First-principles data

compound & space group & theory & result \\
\hline
K4OBrI & I4mm & DFT-PBEsol & elastic constant C33 31.03 GPa; elastic constant C44 4.60 GPa; Poisson's ratio (Hill average) 0.282; longitudinal speed of sound in a polycrystal 3.086 km/s; transverse speed of sound in a polycrystal 1.700 km/s; elastic Debye temperature 177.1 K \\
CoPtGe$_{2}$Si$_{2}$ & R$\bar{3}$m & DFT-PBEsol & elastic constant C33 204.1 GPa; elastic constant C44 40.12 GPa; Drude plasma energy (mean over directions) 4.789 eV; Drude plasma energy (in the basal plane) 4.996 eV; Drude plasma energy (along c) 4.344 eV; resistivity times mean free path, ρλ (mean over directions) 17.44 10⁻¹⁶ Ω m² \\
TlSiTe$_{3}$ & P$\bar{3}$1m & rVV10 & elastic constant C33 40.30 GPa; elastic constant C44 5.75 GPa; Poisson's ratio (Hill average) 0.357 \\
CaHfGa & P4/nmm & DFT-HSE06 & elastic constant C33 76.63 GPa; elastic constant C44 20.62 GPa; Poisson's ratio (Hill average) 0.273; longitudinal speed of sound in a polycrystal 3.775 km/s; transverse speed of sound in a polycrystal 2.110 km/s; elastic Debye temperature 236.7 K \\
NiZnAs & P4/nmm & DFT-PBEsol & elastic constant C33 242.5 GPa; elastic constant C44 46.35 GPa; Drude plasma energy (mean over directions) 4.970 eV; Drude plasma energy (in the basal plane) 5.027 eV; Drude plasma energy (along c) 4.856 eV; resistivity times mean free path, ρλ (mean over directions) 11.40 10⁻¹⁶ Ω m² \\
Ti$_{4}$Al$_{3}$ & P6/mmm & HISS & elastic constant C33 229.9 GPa; elastic constant C44 112.2 GPa; Poisson's ratio (Hill average) 0.163; longitudinal speed of sound in a polycrystal 8.287 km/s; transverse speed of sound in a polycrystal 5.259 km/s; elastic Debye temperature 684.6 K \\
Al$_{4}$NP$_{2}$As & P$\bar{4}$m2 & DFT (LDA) & elastic constant C33 127.5 GPa; elastic constant C44 64.38 GPa; Poisson's ratio (Hill average) 0.273; Vickers hardness (empirical estimate) 8.052 GPa; longitudinal speed of sound in a polycrystal 7.445 km/s; transverse speed of sound in a polycrystal 4.159 km/s \\
NaCuF$_{2}$ & R$\bar{3}$m & DFT-PBEsol & elastic constant C33 152.5 GPa; elastic constant C44 8.96 GPa; Poisson's ratio (Hill average) 0.359; longitudinal speed of sound in a polycrystal 3.809 km/s; transverse speed of sound in a polycrystal 1.785 km/s; elastic Debye temperature 247.4 K \\